First-principles data

Mg2Ir3Ga (space group R-3m) by DFT-PBEsol -> DOS within ~0.2 eV of EF 0.943 states/eV per atom, Hill shear modulus 57.55 GPa, Young's modulus (Voigt–Reuss–Hill average) 155.8 GPa, elastic stiffness constant C11 276.9 GPa, elastic stiffness constant C12 166.4 GPa, elastic stiffness constant C13 109.2 GPa
CuErO3 (space group R-3c) by WC (remark: not the ground state) -> DOS within ~0.2 eV of EF 3.409 states/eV per atom, spin polarization P close to the Fermi level -93.07 %, largest local magnetic moment (spin contribution) 2.813 μ_B
Ag3Bi2 (space group C2/m) by DFT-PBEsol -> DOS within ~0.2 eV of EF 0.367 states/eV per atom
GeNi2Si3Ti3 (space group Cm) by DFT-PBEsol -> DOS within ~0.2 eV of EF 0.448 states/eV per atom
AuCa2Pt (space group Amm2), -1.2% uniaxial deformation along [100] by r2SCAN+SOC -> DOS within ~0.2 eV of EF 0.346 states/eV per atom, mean carrier speed at the Fermi energy 6.667 10⁵ m/s, E_strain 0.608 meV/atom, tension-positive uniaxial stress -0.568 GPa
Ge2IrPtSi2 (space group R-3m), ε_biax = -1.2% in the (0001) plane by DFT-PBEsol -> DOS within ~0.2 eV of EF 0.215 states/eV per atom, average in-plane stress (tensile positive) -2.632 GPa
SnTi3 (space group Cmcm) by optB86b-vdW -> DOS within ~0.2 eV of EF 0.983 states/eV per atom
zirconium digermanide (ZrGe2) (space group P6222) by rev-vdW-DF2 -> DOS within ~0.2 eV of EF 0.432 states/eV per atom
Ca2Cu3Ga4Ni (space group P-4m2) by DFT-r2SCAN (remark: doubtful) -> DOS within ~0.2 eV of EF 0.421 states/eV per atom
HfNb3Mo2Ge4 (space group Amm2) by OFR2 -> DOS within ~0.2 eV of EF 0.564 states/eV per atom
Al2Ir3Nb (space group P4/mmm) by WC -> DOS within ~0.2 eV of EF 0.287 states/eV per atom
Ir8Ag (space group I4/mmm) by AM05 -> DOS within ~0.2 eV of EF 1.155 states/eV per atom